DFT results

Mn2Fe3Al4 (space group P-3m1, trigonal)
functional: r²SCAN+DMFT at 600 K with a fixed double counting, paramagnetic
paramagnet's gap by DMFT: 0.0 eV
largest instantaneous local moment along one axis by DMFT: 2.59 μB
paramagnet's largest lasting local moment along one axis by DMFT: 1.98 μB

V3Co20B6 (space group Fm-3m, cubic)
functional: PBEsol+DMFT at 600 K with a fixed double counting, paramagnetic
paramagnet's gap by DMFT: 0.0 eV
mass enhancement by DMFT: 1.71
electronic heat capacity coefficient γ by DMFT, per formula unit: 245.6 mJ/(mol K²)
largest instantaneous local moment along one axis by DMFT: 1.87 μB
paramagnet's largest lasting local moment along one axis by DMFT: 0.50 μB

Fe3Co2 (space group R-3m, rhombohedral)
functional: PBEsol+DMFT at 600 K with a fixed double counting, paramagnetic
paramagnet's gap by DMFT: 0.0 eV
largest instantaneous local moment along one axis by DMFT: 2.58 μB
paramagnet's largest lasting local moment along one axis by DMFT: 2.23 μB

Cu3Ni4ZrO12 (space group Im-3), double counting: fixed, bands: r2scan, kelvin: 600
functional: r²SCAN+DMFT at 600 K with a fixed double counting, paramagnetic
paramagnet's gap by DMFT: 0.0 eV
paramagnet's largest lasting local moment along one axis by DMFT: 0.39 μB
largest instantaneous local moment along one axis by DMFT: 1.29 μB

Co2CuGe2 (space group Pmma, orthorhombic)
functional: PBEsol+DMFT at 600 K with a fixed double counting, paramagnetic
paramagnet's gap by DMFT: 0.0 eV
mass enhancement by DMFT: 1.39
electronic heat capacity coefficient γ by DMFT, per formula unit: 11.5 mJ/(mol K²)
instantaneous local moment by DMFT: 1.378 μB
lasting local moment by DMFT: 0.21 μB

Zr3Co8Cu (space group R3m)
functional: PBEsol+DMFT at 600 K with a fixed double counting, paramagnetic
paramagnet's gap by DMFT: 0.0 eV
mass enhancement by DMFT: 1.66
electronic heat capacity coefficient γ by DMFT, per formula unit: 50.0 mJ/(mol K²)
largest instantaneous local moment along one axis by DMFT: 1.51 μB
paramagnet's largest lasting local moment along one axis by DMFT: 0.40 μB

Ti4AlN2 (space group Cmcm)
functional: r²SCAN+DMFT at 600 K with a fixed double counting, paramagnetic
paramagnet's gap by DMFT: 0.0 eV
mass enhancement by DMFT: 1.17
largest instantaneous local moment along one axis by DMFT: 1.56 μB
paramagnet's largest lasting local moment along one axis by DMFT: 0.10 μB

δ-TaN (space group Fm-3m), double counting: following, bands: r2scan, kelvin: 600
functional: r²SCAN+DMFT at 600 K, paramagnetic
paramagnet's gap by DMFT: 0.0 eV
mass enhancement by DMFT: 1.07
instantaneous local moment by DMFT: 1.547 μB
experiment: TaN (NaCl type, Fm-3m): band gap = 0 eV (a metal, no gap)

La2MnSb4 (space group P-4m2, tetragonal), double counting: fixed, kelvin: 600
functional: r²SCAN+DMFT at 600 K with a fixed double counting, paramagnetic
paramagnet's gap by DMFT: 0.0 eV
paramagnet's largest lasting local moment along one axis by DMFT: 4.00 μB
largest instantaneous local moment along one axis by DMFT: 4.10 μB

arsenopyrite iron arsenic sulfide
functional: PBEsol+DMFT at 600 K with a fixed double counting, paramagnetic
paramagnet's gap by DMFT: 0.4 eV
instantaneous local moment by DMFT: 1.618 μB
lasting local moment by DMFT: 0.06 μB
experiment: band gap = 0.78 eV

ThNi5P2 (space group Immm, orthorhombic)
functional: PBEsol+DMFT at 600 K with a fixed double counting, paramagnetic
paramagnet's gap by DMFT: 0.0 eV
mass enhancement by DMFT: 1.31
electronic heat capacity coefficient γ by DMFT, per formula unit: 19.4 mJ/(mol K²)
largest instantaneous local moment along one axis by DMFT: 1.01 μB
paramagnet's largest lasting local moment along one axis by DMFT: 0.11 μB

SrFe2Si2 (space group I4/mmm, tetragonal)
functional: r²SCAN+DMFT at 600 K with a fixed double counting, paramagnetic
paramagnet's gap by DMFT: 0.0 eV
largest instantaneous local moment along one axis by DMFT: 1.91 μB
paramagnet's largest lasting local moment along one axis by DMFT: 0.86 μB

KSbO3-type Bi3Ir3O11, double counting: following, bands: r2scan, kelvin: 600
functional: r²SCAN+DMFT at 600 K with no U on the anions, paramagnetic
paramagnet's gap by DMFT: 0.0 eV
mass enhancement by DMFT: 1.15
paramagnet's largest lasting local moment along one axis by DMFT: 0.17 μB
largest instantaneous local moment along one axis by DMFT: 1.34 μB

Ti10Ga3Sb3 (space group Fmm2, orthorhombic), u: 4.1, double counting: fixed, bands: r2scan, kelvin: 600
functional: r²SCAN+DMFT at 600 K with U = 4.1 eV and a fixed double counting, paramagnetic
paramagnet's gap by DMFT: 0.0 eV
mass enhancement by DMFT: 1.25
electronic heat capacity coefficient γ by DMFT, per formula unit: 26.8 mJ/(mol K²)
paramagnet's largest lasting local moment along one axis by DMFT: 0.19 μB
largest instantaneous local moment along one axis by DMFT: 1.637 μB

Ni3Ir13 (space group Amm2, orthorhombic)
functional: PBEsol+DMFT at 600 K with a fixed double counting, paramagnetic
paramagnet's gap by DMFT: 0.0 eV
mass enhancement by DMFT: 1.16
electronic heat capacity coefficient γ by DMFT, per formula unit: 46.7 mJ/(mol K²)
largest instantaneous local moment along one axis by DMFT: 1.09 μB
paramagnet's largest lasting local moment along one axis by DMFT: 0.22 μB

LaMo2Si2C (space group P4/mmm, tetragonal)
functional: r²SCAN+DMFT at 600 K with a fixed double counting, paramagnetic
paramagnet's gap by DMFT: 0.0 eV
mass enhancement by DMFT: 1.10

V2ZnC MAX phase
functional: r²SCAN+DMFT at 600 K with a fixed double counting, paramagnetic
paramagnet's gap by DMFT: 0.0 eV
mass enhancement by DMFT: 1.21
electronic heat capacity coefficient γ by DMFT, per formula unit: 4.5 mJ/(mol K²)
largest instantaneous local moment along one axis by DMFT: 1.79 μB
paramagnet's largest lasting local moment along one axis by DMFT: 0.10 μB

Cr2B3 (space group Cmcm, orthorhombic), u: 3.9, double counting: fixed, bands: pbesol, kelvin: 600
functional: PBEsol+DMFT at 600 K with U = 3.9 eV and a fixed double counting, paramagnetic
paramagnet's gap by DMFT: 0.0 eV
mass enhancement by DMFT: 1.44
electronic heat capacity coefficient γ by DMFT, per formula unit: 13.9 mJ/(mol K²)
paramagnet's largest lasting local moment along one axis by DMFT: 0.54 μB
largest instantaneous local moment along one axis by DMFT: 1.97 μB

Zr6Co23 (space group Fm-3m, cubic)
functional: PBEsol+DMFT at 600 K with a fixed double counting, paramagnetic
paramagnet's gap by DMFT: 0.0 eV
largest instantaneous local moment along one axis by DMFT: 1.80 μB
paramagnet's largest lasting local moment along one axis by DMFT: 1.36 μB

AlRu2O6 (space group P42/mnm, tetragonal), j: 0.2, double counting: following, bands: r2scan, kelvin: 600
functional: r²SCAN+DMFT at 600 K with J = 0.2 eV, paramagnetic
paramagnet's gap by DMFT: 0.0 eV
mass enhancement by DMFT: 1.39
electronic heat capacity coefficient γ by DMFT, per formula unit: 31.7 mJ/(mol K²)
paramagnet's largest lasting local moment along one axis by DMFT: 0.38 μB
largest instantaneous local moment along one axis by DMFT: 1.57 μB

Mn3SnC (space group Pm-3m, cubic)
functional: PBEsol+DMFT at 600 K with a fixed double counting, paramagnetic
paramagnet's gap by DMFT: 0.0 eV
largest instantaneous local moment along one axis by DMFT: 3.09 μB
paramagnet's largest lasting local moment along one axis by DMFT: 2.70 μB

Fe2Co3Al (space group Cmmm, orthorhombic), double counting: fixed, bands: pbesol, kelvin: 600
functional: PBEsol+DMFT at 600 K with a fixed double counting, paramagnetic
paramagnet's gap by DMFT: 0.0 eV
paramagnet's largest lasting local moment along one axis by DMFT: 2.45 μB
largest instantaneous local moment along one axis by DMFT: 2.70 μB

Nb2Mn3Co (space group P63/mmc, hexagonal)
functional: r²SCAN+DMFT at 600 K with a fixed double counting, paramagnetic
paramagnet's gap by DMFT: 0.0 eV
largest instantaneous local moment along one axis by DMFT: 2.15 μB
paramagnet's largest lasting local moment along one axis by DMFT: 0.61 μB

CaNiBN (space group P4/nmm, tetragonal), double counting: fixed, bands: r2scan, kelvin: 600
functional: r²SCAN+DMFT at 600 K with a fixed double counting, paramagnetic
paramagnet's gap by DMFT: 0.0 eV
mass enhancement by DMFT: 1.06
electronic heat capacity coefficient γ by DMFT, per formula unit: 1.1 mJ/(mol K²)
paramagnet's largest lasting local moment along one axis by DMFT: 0.00 μB
largest instantaneous local moment along one axis by DMFT: 0.981 μB